{"compound": "chalcopyrite copper aluminum diselenide", "system": "(211)-oriented surface", "method": "DFT-r2SCAN", "surface energy per unit area [J/m²]": 0.57}
{"compound": "Zn₄In₂Te₅", "space_group": "I4₁/amd, tetragonal", "system": "(103)-oriented surface", "method": "r²SCAN+rVV10", "surface energy per unit area [J/m²]": 0.38}
{"compound": "V₃B₇", "space_group": "P6/m, hexagonal", "system": "(213̄1)-oriented surface", "method": "DFT-r2SCAN", "surface energy per unit area [J/m²]": 2.78}
{"compound": "MgAl₂SiP₄", "space_group": "I4̄, tetragonal", "system": "(110)-oriented surface", "method": "r²SCAN+rVV10", "remark": "may be polar", "surface energy per unit area [J/m²]": 1.11}
{"compound": "CuBS₂", "space_group": "R3c, rhombohedral", "system": "(101̄1)-oriented surface", "method": "DFT-r2SCAN", "remark": "may be polar", "surface energy per unit area [J/m²]": 0.24}
{"compound": "RbBa2GeO4F", "space_group": "I4/mcm", "system": "(100) surface", "method": "DFT-r2SCAN", "surface energy per unit area [J/m²]": 0.67}
{"compound": "Nb₆IrSi", "space_group": "P4̄m2, tetragonal", "system": "(114)-oriented surface", "method": "DFT-r2SCAN", "surface energy per unit area [J/m²]": 2.48}
{"compound": "Y₂BC", "space_group": "C2/m, monoclinic", "system": "(403̄)-oriented surface", "method": "r²SCAN+rVV10", "surface energy per unit area [J/m²]": 1.24}
{"compound": "ZnWN₂", "space_group": "P6₃/mmc, hexagonal", "system": "(0001)-oriented surface", "method": "DFT-r2SCAN", "surface energy per unit area [J/m²]": 1.51}
{"compound": "ScMnCo₄Al₂", "space_group": "I4₁/amd, tetragonal", "system": "(211)-oriented surface", "method": "DFT-r2SCAN", "surface energy per unit area [J/m²]": 2.32}
{"compound": "trifluorosulfonium tetrafluoroborate ((SF₃)(BF₄))", "space_group": "P2₁3, cubic", "system": "(100)-oriented surface", "method": "r²SCAN+rVV10", "surface energy per unit area [J/m²]": 0.12}
{"compound": "Mg₃Al₃N₅", "space_group": "R3m, rhombohedral", "system": "(112̄3)-oriented surface", "method": "DFT-r2SCAN", "remark": "may be polar", "surface energy per unit area [J/m²]": 2.04}